VO2(B) (C2/m), shear strain of +5.4% between the [010] and [001] directions by DFT-PBEsol => DOS within ~0.4 eV of EF 0.432 states/eV per atom, near-EF spin polarization 82.10 %, max. atomic spin moment ms 0.790 μB, strain energy 6.543 meV atom⁻¹, shear stress component 3.516 GPa
trigonal tantalum tungsten nitride (TaWN2) (P3m1), at the lattice parameters of MoWN2 by DFT-PBE => DOS within ~0.4 eV of EF 0.363 states/eV per atom
cubic manganese platinum arsenide (MnPtAs) (F-43m), FM state by MS2 => DOS within ~0.4 eV of EF 0.318 states/eV per atom, near-EF spin polarization 61.91 %, max. atomic spin moment ms 3.838 μB
orthorhombic niobium tungsten sulfide (NbW3S8) (Imm2) by GFN1-xTB (tight binding) => DOS within ~0.4 eV of EF 0.356 states/eV per atom
orthorhombic titanium tantalum silicide (TiTaSi) (Pnma), at the lattice parameters of HfTaSi by WC => DOS within ~0.4 eV of EF 0.632 states/eV per atom
tetragonal thallium lead copper oxide (Tl2Pb2CuO6) (I4/mmm) by DFT (LDA) => DOS within ~0.4 eV of EF 0.090 states/eV per atom
monoclinic zirconium titanium nitride (ZrTi7N8) (C2/m), ε_biax = +0.5% in the (001) plane by DFT-PBEsol => DOS within ~0.4 eV of EF 0.398 states/eV per atom, strain energy 0.747 meV atom⁻¹, average in-plane stress (tensile positive) 2.811 GPa
cubic lanthanum arsenide (La4As3) (I-43d), at the lattice parameters of La4Sb3 by DFT-PBEsol (remark: doubtful) => DOS within ~0.4 eV of EF 0.975 states/eV per atom